| Formula | Space group | Case | Method | Remark | Result |
|---|---|---|---|---|---|
| TaTi3C2 | Pm | on the lattice of HfTi3C2 | HSE06 | - | D(E) averaged from about 0.2 eV below to about 0.2 eV above E_F 0.557 states/eV per atom |
| zirconium molybdenum nickel silicide ZrMoNiSi3 | Amm2, orthorhombic | - | MS-B86bl | - | D(E) averaged from about 0.2 eV below to about 0.2 eV above E_F 0.423 states/eV per atom |
| Ga4PAsSb2 | P3m1, trigonal | same cell size and shape as In4PAsSb2 | PBEsol | - | computed band gap 0.00 eV |
| rubidium calcium gold sulfide RbCaAuS2 | Cmme, orthorhombic | - | vdW-DF-C09 | doubtful: it relaxed to a cell whose proportions differ from the given one's by over 8% | enthalpy of formation -1.38 eV per atom |